DFT results

Ti$_{2}$NbCN$_{2}$(010) surface (Imm2), 6.4 Å thin film by DFT-PBEsol (remark: doubtful) -> near-Fermi-level density of states (DOS, window half-width ≈ 0.2 eV) 0.370 states/eV per atom
SiGe$_{5}$(100) surface (I$\bar{4}$m2), 8.0 Å layer with hydrogen surface passivation by DFT (LDA) -> EA 2.96 eV
Pb4S3Se (Pmmm), I substituting for Se, 1 in 4 by DFT-PBEsol (remark: doubtful) -> substitution energy E$_{sub}$ 0.62 eV
TaMoS$_{4}$ (P$\bar{6}$m2), sulfur-site arsenic (next to 3 Ta), -1.2% equibiaxial strain parallel to (0001), As doping level 25% by DFT (LDA) (remark: doubtful) -> near-Fermi-level density of states (DOS, window half-width ≈ 0.4 eV) 0.325 states/eV per atom
Co2Al (P-3m1), (11-20) surface, 4.0 Å film by DFT-r2SCAN (remark: doubtful) -> electron work function 4.55 eV
MgZnCl4 (C2/m), sheet, 4 layers by HSE06@PBE -> computed band-gap energy 5.91 eV
FeB-type manganese monoboride(001) surface, 8.1 Å thin film by DFT-r2SCAN -> near-Fermi-level density of states (DOS, window half-width ≈ 0.2 eV) 0.498 states/eV per atom, spin polarization near the Fermi level -1.14 %, maximum spin magnetic moment on a single atom 3.147 μB
chalcostibite copper antimony disulfide(100) surface, 15.0 Å thin film by PET-OMat-S (machine-learned potential) -> γ$_{surf}$ 0.37 J/m2
SnSi$_{11}$ (Cm), neutral missing silicon atom (site 11 of 11), 36-atom host supercell, Si-rich regime by DFT-r2SCAN -> energy of formation 1.46 eV
ordered InTe$_{0.5}$Se$_{0.5}$ (R3m) by PBE+D3(BJ) -> cell volume per atom 31.9 A^3/atom
IrCoGeSi(100) surface (P2$_{1}$), 13.9 Å thin film by DFT-PBE -> near-Fermi-level density of states (DOS, window half-width ≈ 0.2 eV) 0.694 states/eV per atom
spinel Sn3N4 (Fd-3m), neutral Sn vacancy (6-fold site), 28-atom cell, Sn-rich by MACE-MPA-0 (machine-learned potential) -> energy of formation 6.38 eV